Cs2PtC2 in P-3m1, trigonal
functional: HSE06
calculated smallest direct gap: 2.052 eV

LaCo3Pd2 in Cmmm, -3% uniaxial strain along [010], other dimensions held
functional: MACE-MPA-0 (machine-learned potential)
lowest optical phonon at the zone centre (negative if imaginary): 76.33 cm⁻¹

RhAl3 in Cmcm, orthorhombic
functional: r2SCAN
density of states within about 0.2 eV of the Fermi level: 0.240 states/eV per atom
energy relative to the P63/mmc structure: 16.53 meV/atom

TaVSn2 in I4mm
functional: PET-OMAD-S (machine-learned potential)
elastic constant C44: 36.06 GPa
Poisson's ratio (Hill average): 0.317
longitudinal speed of sound in a polycrystal: 3.978 km/s
transverse speed of sound in a polycrystal: 2.061 km/s
elastic Debye temperature: 251.0 K

RaNaSF in P4/nmm
functional: PBEsol
elastic Debye temperature: 230.9 K

NbOCl2Br in C2/m, monoclinic
functional: r²SCAN+D3(BJ)
energy of formation: -1.87 eV/atom

YTi2AlC in P4/mmm, tetragonal
functional: r2SCAN
density of states within about 0.4 eV of the Fermi level: 0.723 states/eV per atom

rubidium tetrachlorozincate in I4/mmm, tetragonal
functional: PBEsol
static permittivity: 12.0

Hf3AlN2 in Immm, orthorhombic
functional: PET-OMAD-S (machine-learned potential)
remark: without LO-TO splitting
top optical phonon: 520 cm-1

Ta3Be2 in P4/mbm, tetragonal
functional: PBEsol
elastic constant C33: 301.8 GPa
elastic constant C44: 125.2 GPa
Poisson's ratio (Hill average): 0.264
longitudinal speed of sound in a polycrystal: 5.048 km/s
transverse speed of sound in a polycrystal: 2.860 km/s
elastic Debye temperature: 394.5 K

Cs2Li4PSb in Pmm2, orthorhombic
functional: PBEsol
volume: 27.7 Å³/atom

Au3Zn2 in I4/mmm, tetragonal
functional: r2SCAN
volume: 16.0 Å³/atom